Computed values

optB88-vdW run on YTiPdCu (F-43m) finished: magnetic moment = 0.24 μB/atom
hybrid DFT (HSE06) run on HfV₂O₄ (I4₁/amd) finished: magnetic moment = 0.00 μB/atom
hybrid DFT (HSE06) run on TiPdIn (Cmcm) finished: magnetic moment = 0.27 μB/atom
DFT-LDA run on FePdPt₂ (P4/mmm) finished: magnetic moment = 1.04 μB/atom
vdW-DF-cx run on Pt₇Ni₂ (P-31m), under 2.5 GPa finished: magnetic moment = 0.36 μB/atom
MS1 run on HfFe4Pd (F-43m) finished: magnetic moment = 1.45 μB/atom
optPBE-vdW run on Rh₃NiGa₂ (P2/m), in the unit cell of Rh₃PtGa₂ finished: magnetic moment = 0.06 μB/atom
r2SCAN+rVV10 run on Pt₄Pd₆LiNi (I4/mmm) finished: magnetic moment = 0.34 μB/atom
DFT (r2SCAN) run on Mg2ZnCu2O5 (Imm2), on the lattice of Mg2ZnCd2O5 finished: magnetic moment = 0.20 μB/atom
DFT (r2SCAN) run on ZnVAlO₄ (Imma) finished: magnetic moment = 0.29 μB/atom
HSEsol run on Fe₂RuZn₃ (P4/mmm), in the unit cell of Fe₂RuAl₃ (remark: doubtful: it relaxed to a cell whose proportions differ from the given one's by over 8%) finished: magnetic moment = 1.06 μB/atom
DFT (r2SCAN) run on MnRuP₄ (P2/m), in the unit cell of MnRuAs₄ finished: magnetic moment = 0.40 μB/atom